DFT results

With DFT-r2SCAN, we obtain for SrCuP (space group P6_3/mmc) (constrained to the BaCuP lattice) a lowest optical phonon frequency at Γ (imaginary shown as negative) of 73.13 cm⁻¹.
With DFT-HSE06, we obtain for Zr2Ti2GeSi (space group P4mm) a near-Fermi-level density of states (DOS, window half-width ≈ 0.2 eV) of 0.665 states/eV per atom.
With PET-OMat-S (machine-learned potential), we obtain for Sr2AuZn (space group R3m) a C44 of 5.98 GPa, a Poisson's ratio (Voigt–Reuss–Hill average) of 0.295, a longitudinal sound speed in the polycrystalline material of 2.483 km s⁻¹, a transverse wave speed cT in a polycrystalline solid of 1.338 km s⁻¹ and a θD from elastic constants of 135.3 K.
With DFT-HSE06, we obtain for Ti4In3 (space group P6/mmm) a C33 of 209.6 GPa, a C44 of 77.00 GPa, a Poisson's ratio (Voigt–Reuss–Hill average) of 0.212, a longitudinal sound speed in the polycrystalline material of 5.605 km s⁻¹, a transverse wave speed cT in a polycrystalline solid of 3.389 km s⁻¹ and a θD from elastic constants of 418.9 K.
Calculations on CsEuS2 (space group P63/mmc) with rMS-RPBEl (remark: doubtful: it includes the strain energy of another functional's geometry) yield a formation energy of -1.51 eV per atom.
With DFT-r2SCAN, we obtain for Ti2AlC (space group R-3m) a near-Fermi-level density of states (DOS, window half-width ≈ 0.2 eV) of 0.326 states/eV per atom, an average vF of 4.535 10⁵ m/s, a direction-averaged Drude plasma frequency of 3.751 eV, a basal-plane Drude plasma energy ħω_p of 4.373 eV, a Drude plasma energy ħω_p along the c axis of 1.991 eV and a ρ × λ (directional average) of 17.42 10⁻¹⁶ Ω m².
With DFT-r2SCAN, we obtain for TiTaSi2 (space group P2/m) (remark: doubtful: it includes the strain energy of another functional's geometry) a formation energy of -0.15 eV per atom.
With DFT-PBEsol, we obtain for HfTiWSi6 (space group P2) a near-Fermi-level density of states (DOS, window half-width ≈ 0.2 eV) of 0.253 states/eV per atom, a VRH shear modulus G of 137.4 GPa, a Hill Young's modulus EH of 326.7 GPa, a Poisson's ratio (Voigt–Reuss–Hill average) of 0.189, a longitudinal sound speed in the polycrystalline material of 6.905 km s⁻¹ and a transverse wave speed cT in a polycrystalline solid of 4.277 km s⁻¹.
Calculations on Mg2SnSe4 (space group I-42m) with PET-OMat-S (machine-learned potential) yield a C44 of 19.21 GPa, a Poisson's ratio (Voigt–Reuss–Hill average) of 0.292, a longitudinal sound speed in the polycrystalline material of 3.118 km s⁻¹, a transverse wave speed cT in a polycrystalline solid of 1.690 km s⁻¹ and a θD from elastic constants of 181.3 K.
With DFT-r2SCAN, we obtain for Cd4Al (space group Immm) (on the lattice of Mg4Al) a near-Fermi-level density of states (DOS, window half-width ≈ 0.2 eV) of 0.337 states/eV per atom.
Calculations on NiIn2 (space group Fm-3m) (constrained to the AuIn2 lattice) with MS2 yield a net magnetic moment μ of 0.00 μB/atom.
Calculations on ordered Sn0.2Ge0.7Si0.1 (space group P1) with DFT-r2SCAN yield an electron effective mass m* of 0.02 m0.
With SevenNet-0 (machine-learned potential), we obtain for Nb3Ru4Ir (space group I4/mmm) a lowest optical phonon frequency at Γ (imaginary shown as negative) of -49.75 cm⁻¹.
Calculations on GeClBr (space group C2/m) (external pressure of 4 GPa) with DFT (LDA) yield a computed minimum direct energy gap of 1.789 eV.
With HISS+SOC, we obtain for VW2B2 (space group P4/mbm) a near-Fermi-level density of states (DOS, window half-width ≈ 0.2 eV) of 0.283 states/eV per atom.
With DFT-PBEsol, we obtain for AgZn3InSe5 (space group P1) (constrained to the AgZn3InS5 lattice) (remark: doubtful: a control may not isolate what it is meant to, or may not be quite as described) a computed energy gap of 1.02 eV.
With DFT-PBEsol, we obtain for NaAsTe2 (space group R3m) a θD from elastic constants of 194.8 K.
With SOGGA, we obtain for Ba3CdO4 (space group Cmmm) a formation energy of -2.11 eV per atom.
Calculations on BaLa2Se3 (space group P-3m1) (under +3.6% shear between [11-20] and [0001]) with PET-MAD-S 1.6 (machine-learned potential) (remark: without LO-TO splitting) yield a highest optical phonon frequency at Γ of 182 cm⁻¹.
With DFT-HSE06, we obtain for In4Al2AsPSb4 (space group C2) (external pressure of 1 GPa) a computed minimum direct energy gap of 0.758 eV.
With DFT-PBEsol, we obtain for Ti4NbCu3 (space group P4/mmm) a crystallographic density Dx of 6.695 g/cm³, a ⟨dNN⟩ of 2.662 angstrom, a cell parameter a of 3.117 angstrom and an average Nb-site bond length (8 nearest neighbors) of 2.735 angstrom.
Calculations on Ba3ZrSn2O9 (space group P-3m1) with vdW-DF3-opt1 yield an electron effective mass m* of 0.32 m0.
With DFT-r2SCAN, we obtain for Y4Al3N7 (space group R3m) an electron effective mass m* of 0.34 m0.
With r²SCAN+rVV10, we obtain for KBa2AsO5 (space group Immm) a computed minimum direct energy gap of 2.980 eV.